Computed values

scheelite SrWO4 (I41/a) / an optimally tuned hybrid with spin-orbit coupling / computed electronic band gap: 7.21 eV
Sn$_8$Ti$_{16}$O$_{47}$Te (Cm, No. 8), start: r²SCAN / GW (G0W0@r²SCAN) / computed electronic band gap: 1.81 eV